crystal & case & method & remark & energy of the transition state relative to the gas-phase reactant [eV] \\
\hline
the reaction CH3CH2I* → C2H5* + I* on Ru(0001) precovered with 3.1 Me-amd per nm² & 1.59 nm² cell, Me-amd: N,N'-dimethylacetamidinate & rev-vdW-DF2 & this method missed its lab check on clean surfaces' barriers; any barrier to entering the layer is left out & -0.31 \\